Calculations on FrTl₄Br₅ (#71) with r2SCAN+rVV10 yield an effective mass of holes in the b direction of 0.64 mₑ, an effective hole mass parallel to a of 0.66 mₑ and a hole eff. mass (c direction) of 2.6 mₑ.
With r2SCAN+rVV10, we obtain for NaGaThCl₆ (#102) an in-plane (ab) hole effective mass of 1.9 mₑ.
Calculations on Na3Np2TcN6 (C2/m) with r2SCAN meta-GGA yield an effective mass of holes in the b direction of 0.16 mₑ.
With r2SCAN meta-GGA, we obtain for Rb4RuO4 (C2/m) a m* of holes at 4° from the normal to (100) of 29 mₑ and an effective mass of holes in the b direction of 44 mₑ.
Calculations on C₁₀H₉BrN₂O₃ (#2) with r2SCAN+rVV10 yield a hole effective mass along a direction 8° from [10−1] of 1.7 mₑ and a hole effective mass at 13° from the b axis of 3.3 mₑ.
Calculations on CaMnP2O7 (P21/c) with r2SCAN+U yield a hole effective mass along a direction 13° from [101] of 27 mₑ.
With r2SCAN+rVV10, we obtain for BaHgNpBr₆ (#149) an in-plane (ab) hole effective mass of 1.7 mₑ and a hole eff. mass (c direction) of 1.3 mₑ.
With r2SCAN+rVV10, we obtain for C17H16O2S (P-1) an effective mass of holes at 17° to the a-axis of 11 mₑ.